r2SCAN gives NaInTe2 (space group I4/mcm) an electron effective mass m* of 0.25 mₑ.
LDA gives Ag10SbPS8 (space group Cm) an electron effective mass m* of 0.21 mₑ.
PBEsol gives ordered Sn0.25Ge0.25Si0.5O2 (space group Immm) an electron effective mass m* of 0.31 mₑ.
PBE gives Sc2B2S5O (space group C2) (remark: doubtful) an electron effective mass m* of 1.13 mₑ.
LDA gives ScAlO3 (space group R3c) (remark: doubtful) an electron effective mass m* of 2.61 mₑ.
PBE gives Mg3SnGe2Si2N8 (space group P1) an electron effective mass m* of 1.02 mₑ.
PBE gives GeSiSO3 (space group P1) an electron effective mass m* of 0.56 mₑ.
r²SCAN+D3(BJ) gives a free-standing 2D crystal of CuI (space group P3m1) (1 layer) an electron effective mass m* of 0.37 mₑ.